First-principles data

1. 4H-SiC (space group P63mc), Mg on Si's site next to a vacancy of Si, 4H polytype, charge +1, spin 3/2, on the quasi-cubic site of Si and the quasi-cubic site of Si, about C1 symmetry, nucleus: Si with 4 C at 1.84 to 1.89 Å, 1.84 Å from the atom with the most spin: HSE06 (remark: a state with opposed spins is lower; the ground state is unsure; the isotropic part lacks core polarization) principal ²⁹Si hyperfine value (smallest in size) 11.5 MHz, principal ²⁹Si hyperfine value (middle in size) 11.9 MHz, principal ²⁹Si hyperfine value (largest in size) 12.5 MHz
2. silicon, N–B defect pair (N_Si–B_Si), charge -1, spin 1/2, about C3v symmetry, nucleus: Si with 4 Si at 2.36 to 2.39 Å, 8.16 Å from the atom with the most spin, mean of 6 alike: HSE06 (remark: sensitive to the k-mesh; rough, as it's sensitive to the k-mesh; the isotropic part lacks core polarization) principal ²⁹Si hyperfine value (smallest in size) -4.79 MHz, principal ²⁹Si hyperfine value (middle in size) -4.85 MHz, principal ²⁹Si hyperfine value (largest in size) -5.08 MHz